First-principles data

[DFT-r2SCAN] intermetallic Sc3MoRu4 (R-3m, no. 166): interband contribution to ε_2 at 0.5 eV = 23, interband contribution to ε_2 at 0.75 eV = 27, interband contribution to ε_2 at 1 eV = 24, interband contribution to ε_2 at 1.25 eV = 26, interband contribution to ε_2 at 1.5 eV = 40, interband contribution to ε_2 at 2 eV = 33
[DFT-r2SCAN] Y4MgAu5 (P4/mmm): interband contribution to ε_2 at 3 eV = 6.7, interband contribution to ε_2 at 5 eV = 6.8